{"formula": "silicon", "case": "H_i–V_Si center, charge -1, C3v symmetry, local vibrational mode: the highest of 2, mainly a stretch of Si-H", "xc": "RPBE at r2SCAN's lattice", "remark": "the ground state's spin is unsure", "harmonic wavenumber (64-site cell, one k-point) [cm-1]": 2015}
{"formula": "β-Si3N4(0001) functionalized with NH2 at 6.0/nm² and NH at 6.0/nm²", "case": "band of the antisymmetric N-H stretch of weakly hydrogen-bonded NH2 bonded to Si (one mode per cell) at the reacting site after the step N-H* + HfCp(NMe2)3 → N-Hf(C5H5)(NMe2)2* + HNMe2, 1.5 nm² cell", "xc": "GGA-PBEsol", "remark": "such values missed their lab check in r2SCAN+rVV10; the product may have lower forms", "harmonic wavenumber [cm-1]": 3499}
{"formula": "a-SiO2 terminated by OH at an areal density of 4.1 nm⁻²", "case": "band of the Si-O stretch of OH bonded to Hf and Si (mixed with the motion of the slab's own bonds; one mode per cell) at the reacting site before the step O-H* + (O)2HfCl2* → (O)3HfCl* + HCl (earlier: HfCl4 binds at O-H and loses Cl as HCl, then the grafted group loses Cl as HCl to another O-H), 1.5 nm² cell", "xc": "r2SCAN+rVV10", "remark": "such values missed their lab check in r2SCAN+rVV10; one small patch, and a learned potential made the glass", "harmonic wavenumber [cm-1]": 811}
{"formula": "alpha-Al2O3", "sg": "R-3c", "case": "Ga on Al's site next to interstitial H, charge -1, C3 symmetry, local vibrational mode: the highest of 2, mainly a stretch of Ga-H", "xc": "RPBE at r2SCAN's lattice", "remark": "rough, as the stretch pulls hard on its neighbours", "harmonic wavenumber [cm-1]": 2163}
{"formula": "hydroxylated m-HfO2(-111) surface (OH coverage: 2.3 nm⁻² terminal, 2.3 nm⁻² bridging)", "case": "band of the torsion of OH bonded to Hf (the lower in wavenumber of 2 such; one mode per cell) at the reacting site after the step O-H* + HfI4 → O-HfI3* + HI, 1.3 nm² cell", "xc": "rev-vdW-DF2", "remark": "such values missed their lab check in r2SCAN+rVV10; the product may have lower forms; less sure, as it couples to atoms that were held", "harmonic wavenumber [cm-1]": 460}